First-principles data

r2SCAN predicts that Bi₂SrO₆(101̄2) (P3̄1m) has a surface energy σ of 1.03 J/m2. Boltzmann equation in PET-MAD, on a structure that the potential relaxed and DFT didn't gives ordered MgSe₀.₅S₀.₅ (R3̄m) (temperature: 300) a MLIP-BTE fraction of phonon thermal conductivity arising from intermode tunneling at 300 K of 4.30 %, a four-phonon scattering fraction for heat-carrying phonons at 300 K (BTE, MLIP) of 11.7 %, a thermal-conductivity-weighted median phonon mean free path at 300 K from the BTE with a machine-learning interatomic potential of 13.7 nm, a phonon thermal conductivity along a at 300 K from the BTE with MLIP force constants of 5.07 W/(m K), a BTE-calculated LTC along the b axis at 300 K using a machine-learning force field (MLFF) of 5.07 W/(m K) and a lattice thermal conductivity along the c axis at 300 K (BTE, MLIP) of 5.16 W/(m K). BEEF-vdW gives ScGa2 (Cmcm) a D_calc of 5.48 g cm⁻³ and an electronic density of states at the Fermi level N(E_F) of 0.50 per eV per atom. HSE06 gives pyrochlore Sc2Si2O7 (Fd-3m) a computed smallest valence-to-conduction band separation at the same k-point of 5.78 eV. r2SCAN predicts that Ag2BeSiO4 (C2221) has a D_calc of 5.80 g cm⁻³, an E_hull (compound itself excluded from the hull) of 25 meV atom⁻¹ and an E_coh per atom of 5.10 eV atom⁻¹. r2SCAN predicts that Al₄Mn₃Ge₂ (C2) has a heat of formation of -0.14 eV atom⁻¹. r2SCAN predicts that barium metagermanate (BaGeO₃) (P6₃cm) has a shear modulus of 39 GPa and a Young's modulus of 101 GPa. r2SCAN's bands fitted to HSE06's (with spin-orbit coupling) gives CuAuO2 (P21/c) (temperature: 600, bands: hse06, carriers: holes, doping: 19) an input bandgap (HSE06+SOC) of 1.19 eV. HSE06 gives ScTlSe₂ (R3̄m) a computed band gap of 1.02 eV. r2SCAN predicts that Ni₆SiO₈(211) (Fm3̄m) has a surface energy σ of 1.97 J/m2. r2SCAN+U gives a (001)-oriented surface of nickel(II) dichromate (NiCr₂O₇) (P2₁/c) a surface energy σ of 0.24 J/m2. HSE06 gives Zn₃Ni₄Sc₄Li₃Sb₇ (R3) a computed smallest valence-to-conduction band separation at the same k-point of 0.68 eV and a D_calc of 6.06 g cm⁻³. r2SCAN+rVV10 predicts that Cd2Se3S (Pc) has a V/N of 23.5 Å^3/atom. r2SCAN+rVV10 predicts that the (211) surface of Ba3Sn2O5S2 (I213) (remark: perhaps lowered by a distortion) has a surface energy σ of 0.58 J/m2. r2SCAN gives Pb₃Sb₄O₉(112̄0) (R3) a surface energy σ of 0.39 J/m2. r2SCAN+U gives MoInO₃(112̄0) (R3c) a surface energy σ of 1.66 J/m2. r2SCAN predicts that the (103) surface of Sr3Hg2H4 (I4/mmm) has a work function of 2.95 eV. r2SCAN predicts that Zr₇Mg₂N₉ (P3̄m1) has a V/N of 11.8 Å^3/atom. r2SCAN0 predicts that YLuB₂O₆ (C2/m) has an electronic dielectric constant of 3.12, a lowest zone-center optical phonon frequency of 95 cm-1 and a highest Γ-point phonon frequency including LO–TO splitting of 1260 cm-1. r2SCAN gives the (001) surface of BaSrW2O2N4 (Pc) (remark: may be polar) a surface energy σ of 1.81 J/m2. an independent-particle absorption spectrum (r2SCAN, shifted to HSE06's gap) predicts that AuSr₂O₃ (Cmcm) has a computed blueshift of the optical absorption onset from the electronic band gap of 0.15 eV, a birefringence at 589 nm of 0.230 and a n(589 nm) of 2.41. r2SCAN+rVV10 predicts that Bi₂Sr₄Te(211) (I4̄2d) (remark: perhaps lowered by a distortion) has a surface energy σ of 0.69 J/m2. r2SCAN+U gives CuTbO₃ (Pnma) a D_calc of 8.29 g cm⁻³ and an E_hull (compound itself excluded from the hull) of 55 meV atom⁻¹. r2SCAN predicts that BePt₇TiSi(114) (I4mm) has a surface energy σ of 1.92 J/m2.